Crystal; Space group; Method; Result
uranium platinum germanide (UPt2Ge2); P4/nmm, no. 129; DFT-r2SCAN; magnitude of the U spin magnetic moment with spin-orbit coupling 2.39 Bohr magnetons
VFe4Ir intermetallic; F-43m, no. 216; DFT-r2SCAN; "magnitude of the V spin magnetic moment with spin-orbit coupling 2.08 Bohr magnetons; magnitude of the Fe spin magnetic moment with spin-orbit coupling 2.65 Bohr magnetons; magnitude of the Ir spin magnetic moment with spin-orbit coupling 0.54 Bohr magnetons; total ms (with SOC) 8.41 μB per formula unit"